HSE03 predicts that the (112̄0) facet of Pb₂CdSn₂S₅ (space group R3̄m) (6.1 Å thick) has a calculated minimum direct energy gap of 0.416 eV.

rMGGAC predicts that a sheet of W₂S₃Te has a calculated widest gap in the density of states around E_F of 1.759 eV and a calculated energy gap between occupied and unoccupied states of 1.759 eV.